| Compound | Symmetry | Case | Theory | Directionally averaged hole effective mass (harmonic mean) [m₀] | Energy difference ΔE with respect to the unstrained lattice [meV/atom] | Average in-plane stress (σxx + σyy)/2 (tensile > 0) [GPa] |
|---|---|---|---|---|---|---|
| LiBiTeO₆ | Imma | (001) biaxial strain, ε = +1.5% | r²SCAN | 2.892 | 4.055 | 2.750 |